Relaxed structures from a DFT study of a free-standing (-111) film of 5 cation layers cut from monoclinic (P21/c) ZrO2; with 3 HCl taken up on each face per 44 Å² cell

They can include metastable forms, forms that only their symmetry keeps from distorting, and reference structures, such as a clean host or a free molecule. Many lattices were held, and may come from another functional. Learned potentials proposed many of the starting structures, and made any amorphous part.

A film (6 Cl, 6 H, 40 O and 20 Zr atoms), relaxed in r2SCAN+rVV10:
72
Lattice="6.7597 0 0 3.2553 6.5656 0 0 0 32.4" pbc="T T F"
Cl 4.385 4.894 6.999
Cl 5.187 1.375 7.197
H 1.984 0.098 7.284
H 3.21 1.123 7.42
O 2.306 0.903 7.77
Cl 8.242 4.217 8.052
H 6.726 0.185 8.175
O 0.154 0.12 9.141
O 5.572 3.571 9.304
Zr 3.724 4.456 9.411
O 3.398 2.468 9.727
Zr 5.369 1.603 9.759
O 4.017 0.003 9.949
Zr 2.099 0.941 9.95
Zr 7.069 4.571 10.243
O 7.363 2.264 10.563
O 5.088 5.531 10.73
O 9.068 4.697 10.989
O 5.175 1.85 11.802
O 2.358 1.148 12.161
O 6.879 4.286 12.334
Zr 7.121 2.053 12.688
O 0.173 0.029 12.882
Zr 5.373 5.705 12.948
Zr 8.886 5.013 13.043
O 4.064 4.115 13.135
Zr 3.87 2.082 13.364
O 7.372 6.423 13.686
O 1.881 3.022 13.871
O 5.816 2.256 14.268
O 5.185 6.047 14.949
O 9.129 5.278 15.311
O 3.634 1.848 15.509
Zr 7.15 6.195 15.831
O 6.941 4.168 16.03
Zr 2.135 3.267 16.103
Zr 5.622 2.597 16.282
O 7.579 1.69 16.356
Zr 3.867 6.221 16.533
O 4.117 4.006 16.866
O 5.391 0.58 17.058
O 5.83 6.371 17.414
O 1.943 3.614 18.118
O 5.866 2.857 18.507
O 3.642 5.982 18.68
Zr 3.878 3.781 19.035
O 3.695 1.743 19.207
Zr 5.632 0.841 19.292
Zr 2.387 0.164 19.41
O 7.585 5.832 19.499
Zr 7.401 3.801 19.699
O 0.859 1.565 19.98
O 5.415 4.731 20.23
O 2.572 3.971 20.612
O 5.472 1.141 21.355
O 2.591 0.477 21.63
O 7.141 3.465 21.814
Zr 0.663 1.298 22.085
Zr 5.674 4.891 22.397
O 3.752 5.845 22.41
O 4.351 3.325 22.658
Zr 2.337 4.381 22.671
O 7.568 5.722 22.936
Zr 4.09 1.293 22.955
O 2.123 2.276 23.34
Cl 6.28 1.504 24.33
H 2.041 2.271 24.315
O 5.563 4.837 24.575
H 4.674 4.664 24.974
H 6.001 5.571 25.073
Cl 2.615 4.533 25.172
Cl 3.415 0.888 25.401
